- amorphous InGaZnO4 of low density (5.53 g/cm³), metal atom (of those within 4 Å) whose 1s level changes most at interstitial H (charge +1): LAK on r²SCAN geometries (remark: such values missed their lab check; a learned potential made the glass; some sites include a lasting rearrangement of the glass) average magnitude of C_Q(⁷¹Ga) over 10 such Ga sites 19.4 MHz, lowest gallium-71 quadrupolar coupling magnitude C_Q across 10 sites where the atom is gallium 8.9 MHz, absolute ⁷¹Ga C_Q (highest of 10 sites where that metal is Ga) 29.3 MHz, std. dev. (1σ) of abs(C_Q) for ⁷¹Ga over 10 sites where the atom is Ga 5.2 MHz